With HSE06 + spin-orbit coupling, we obtain for the Ga0.75In0.25As/In0.0625Al0.375Ga0.5625As heterojunction grown on InP(001) a ΔEc (In0.0625Al0.375Ga0.5625As relative to Ga0.75In0.25As) of 0.469 eV, a ΔEv (Ga0.75In0.25As relative to In0.0625Al0.375Ga0.5625As) of 0.132 eV, a calculated bandgap of Ga0.75In0.25As of 0.609 eV and a calculated bandgap of In0.0625Al0.375Ga0.5625As of 1.21 eV. Calculations on thortveitite (Sc2Si2O7) with r2SCAN yield a theoretical density of 3.39 g/cc, a formation energy ΔEcp relative to the most competing phases of -31 meV per atom and a cohesive energy (E_coh) of 6.83 eV/atom. Experiment gives it a density of 3.39 g/cm³. With r2SCAN+rVV10, we obtain for BiOBr(001) (P4/nmm) on a NaYS2(10-14) (R-3m) substrate a W_sep of 0.445 J m⁻², a shortest film–substrate distance of 2.97 Å and an interface dipole of 0.0418 eV. With r2SCAN+rVV10 with HSE06 band edges, we obtain for SrNb4O6(001) (P4/mmm) deposited on RbSmSe2(11-20) (R-3m) (remark: this method failed a lab check: a barrier's change between two metals on one substrate; 4f levels left out) an Ec − EF at the interface of 0.151 eV and an EF − Ev at the interface of 2.36 eV. Calculations on Pnna GeAsSe(001) on Pnma Sr3GeO(010) with r2SCAN+rVV10 with HSE06 band edges yield a ΔEv (GeAsSe relative to Sr3GeO) of -1.21 eV and a ΔEc (GeAsSe relative to Sr3GeO) of 0.413 eV. Calculations on the (105) surface of Ba2Zn3As2O2 (I4/mmm) with r2SCAN (remark: may be polar) yield a surface energy per unit area of 0.77 J m⁻². With r2SCAN+rVV10 with HSE06 band edges, we obtain for V5Si3(110) (I4/mcm) deposited on PbI2(0001) (P63mc) [4H polytype] (remark: this method failed a lab check: a barrier's change between two metals on one substrate) an Ec − EF at the interface of 0.0428 eV and an EF − Ev at the interface of 2.16 eV. Calculations on Ta2Si(112) (I4/mcm) on a Cu(111) (Fm-3m) substrate with r2SCAN+rVV10 yield a W_sep of 3.63 J m⁻², a shortest film–substrate distance of 2.42 Å and a CPD of -0.882 eV. With r2SCAN+rVV10 with HSE06 band edges, we obtain for a SnO2(100) (P42/mnm)/CdTe(110) (F-43m) heterostructure a ΔEv (SnO2 relative to CdTe) of -2.52 eV and a ΔEc (SnO2 relative to CdTe) of -0.958 eV. Calculations on C2/m Ti8Se3(001) on P-4m2 Ga2AsP(100) [zincblende (110)] with r2SCAN+rVV10 with HSE06 band edges (remark: this method failed a lab check: a barrier's change between two metals on one substrate) yield an Ec − EF at the interface of 0.970 eV and an EF − Ev at the interface of 0.790 eV. Calculations on ZrSiSe(001) (P4/nmm) on a Cu3Al(001) (Pmmn) substrate with r2SCAN+rVV10 yield a W_sep of 0.844 J m⁻², a shortest film–substrate distance of 2.45 Å and a CPD of 0.140 eV. With r2SCAN+rVV10, we obtain for the (112) face of GaAlP2 (P-4m2, no. 115) an ionization energy of 5.78 eV. With r2SCAN+rVV10, we obtain for Cmcm LaRh(010) on I4/mmm La2BiO2(101) a W_sep of 1.38 J m⁻², a shortest film–substrate distance of 2.46 Å and a CPD of -0.333 eV. With HSE06 + spin-orbit coupling, we obtain for the ZnO/Zn0.6875Mg0.3125O heterojunction grown on ZnO(10−10) a ΔEc (Zn0.6875Mg0.3125O relative to ZnO) of 0.350 eV, a calculated bandgap of ZnO of 2.47 eV and a calculated bandgap of Zn0.6875Mg0.3125O of 3.12 eV. With r2SCAN+rVV10 with HSE06 band edges, we obtain for I-42d CuInS2(101) on P63mc InN(11-20) a ΔEv (CuInS2 relative to InN) of 0.814 eV and a ΔEc (CuInS2 relative to InN) of 1.32 eV. With r2SCAN+rVV10, we obtain for Fe(100) (Im-3m) on a TiO(20-1) (C2/m) substrate a W_sep of 4.00 J m⁻², a shortest film–substrate distance of 1.98 Å and a CPD of 0.970 eV.